Simulation summary

* Na2Mn2As2O7(AsO4) (P1, No. 1): r2SCAN+U calculated density 3.75 g/cc, energy relative to the most stable decomposition products 28 meV/atom
* NaPd2InO6 (Cmcm): DFT-r2SCAN calculated density 5.22 g/cc, atomisation energy per atom 3.91 eV per atom
* LiCoCrO3(PO4) (P1, No. 1): r2SCAN+U calculated density 3.43 g/cc
* GdCu2I5 (C2, No. 5): DFT-r2SCAN calculated density 5.36 g/cc, energy relative to the most stable decomposition products 36 meV/atom, atomisation energy per atom 3.14 eV per atom
* lithium tetrafluoroborate (LiBF4) (P3121, No. 152): DFT-PBE calculated density 1.88 g/cc, energy relative to the most stable decomposition products -85 meV/atom, atomisation energy per atom 5.06 eV per atom [observed: density = 1.967 g/cm³]
* Np3Rh3Ga8 (Imm2, No. 44): DFT-r2SCAN calculated density 10.40 g/cc, energy relative to the most stable decomposition products 14 meV/atom, atomisation energy per atom 4.37 eV per atom, density of states at the Fermi level 0.47 per eV per atom
* Cs3NiO2(CO3) (P-1, No. 2): r2SCAN+U calculated density 4.17 g/cc, energy relative to the most stable decomposition products 26 meV/atom
* mercury (Hg) (Fd-3m, No. 227): DFT-PBE calculated density 9.97 g/cc, energy relative to the most stable decomposition products 7 meV/atom, atomisation energy per atom 0.18 eV per atom [observed: Hg (solid, R-3m): density = 14.193 g/cm³ (234.35 K), cohesive energy = 0.67 eV per atom (0 K)]
* Cs2AgF5 (P4/mmm): DFT-r2SCAN calculated density 4.31 g/cc, energy relative to the most stable decomposition products 176 meV/atom, atomisation energy per atom 3.09 eV per atom, density of states at the Fermi level 0.69 per eV per atom
* Ag2NiF8 (P-1, No. 2): r2SCAN+U calculated density 4.79 g/cc
* Na2CuCoF6 (P1, No. 1): DFT-r2SCAN calculated density 3.92 g/cc, energy relative to the most stable decomposition products 17 meV/atom, atomisation energy per atom 4.02 eV per atom
* Li2HfV2O5 (C2/m, No. 12): DFT-r2SCAN calculated density 6.50 g/cc, energy relative to the most stable decomposition products 46 meV/atom, atomisation energy per atom 6.00 eV per atom
* antiperovskite Ti3TlN: DFT-PBE calculated density 8.05 g/cc, energy relative to the most stable decomposition products 40 meV/atom, atomisation energy per atom 5.38 eV per atom, density of states at the Fermi level 0.82 per eV per atom
* Li2AgNbO4 (I-42m, No. 121): DFT-r2SCAN calculated density 4.55 g/cc, energy relative to the most stable decomposition products 77 meV/atom, atomisation energy per atom 5.12 eV per atom
* Na3Mn2Sn2S8 (P2, No. 3): DFT-PBE calculated density 2.87 g/cc, energy relative to the most stable decomposition products 63 meV/atom, atomisation energy per atom 3.48 eV per atom
* MnNb2S4 (C2): r2SCAN+rVV10 calculated density 4.61 g/cc, energy relative to the most stable decomposition products 191 meV/atom, atomisation energy per atom 5.32 eV per atom, density of states at the Fermi level 0.22 per eV per atom [observed: Mn0.5NbS2 (alloy, hexagonal): density = 4.71 g/cm³]
* Y2Hf5O13 (P1, No. 1): DFT-PBE calculated density 8.71 g/cc, atomisation energy per atom 7.52 eV per atom
* Cs4Ag3Au (P4/mmm): DFT-r2SCAN calculated density 5.16 g/cc, energy relative to the most stable decomposition products 80 meV/atom, atomisation energy per atom 1.86 eV per atom, density of states at the Fermi level 0.02 per eV per atom
* Eu3Al2F12 (P-3, No. 147): DFT-PBE calculated density 4.75 g/cc, energy relative to the most stable decomposition products 34 meV/atom, atomisation energy per atom 5.19 eV per atom
* LuHfNbO6 (Pc, No. 7): DFT-PBE calculated density 8.21 g/cc, energy relative to the most stable decomposition products 50 meV/atom, atomisation energy per atom 7.22 eV per atom
* CuCo2S3 (C2221, No. 20): DFT-r2SCAN calculated density 4.43 g/cc, energy relative to the most stable decomposition products 35 meV/atom, atomisation energy per atom 4.13 eV per atom, density of states at the Fermi level 0.70 per eV per atom
* TlCuO (I4/mmm, No. 139): DFT-r2SCAN calculated density 8.34 g/cc, atomisation energy per atom 3.50 eV per atom
* I-copper tungsten selenide: optB86b-vdW calculated density 6.31 g/cc, energy relative to the most stable decomposition products 23 meV/atom
* mercury(II) bromide iodide (HgIBr) (C2/m, No. 12): r2SCAN+rVV10 calculated density 6.34 g/cc, energy relative to the most stable decomposition products 2 meV/atom, atomisation energy per atom 1.66 eV per atom
* Sc2BeC2 (I4/mmm, No. 139): DFT-PBE calculated density 3.22 g/cc, atomisation energy per atom 5.92 eV per atom, density of states at the Fermi level 0.40 per eV per atom
* L12 Pt3Cd: DFT-r2SCAN calculated density 18.05 g/cc, atomisation energy per atom 4.77 eV per atom, density of states at the Fermi level 0.99 per eV per atom
* Ga5As3Te3 (Pmm2, No. 25): r2SCAN+rVV10 calculated density 5.52 g/cc, energy relative to the most stable decomposition products 17 meV/atom, atomisation energy per atom 3.29 eV per atom
* PbSnSe2 (R3m, No. 160): r2SCAN+rVV10 calculated density 6.52 g/cc, energy relative to the most stable decomposition products 160 meV/atom, atomisation energy per atom 3.41 eV per atom
* silver oxide (Ag2O) (R-3m, No. 166): DFT-PBE calculated density 8.71 g/cc, energy relative to the most stable decomposition products 169 meV/atom, atomisation energy per atom 2.65 eV per atom, density of states at the Fermi level 0.48 per eV per atom [observed: Ag2O (Pn-3m): density = 7.1 g/cm³ (293 to 298 K), cohesive energy = 849.32 kJ/mol (enthalpy of atomisation at 298 K)]
* NaLuF4 (I41/a): DFT-PBE calculated density 5.69 g/cc, atomisation energy per atom 5.26 eV per atom
* FeCoIr2 (Pmma): DFT-r2SCAN calculated density 15.92 g/cc, energy relative to the most stable decomposition products 47 meV/atom, atomisation energy per atom 5.98 eV per atom, density of states at the Fermi level 0.60 per eV per atom
* K5Ti3O8 (P-1, No. 2): r2SCAN+rVV10 calculated density 2.31 g/cc, energy relative to the most stable decomposition products 152 meV/atom, atomisation energy per atom 5.19 eV per atom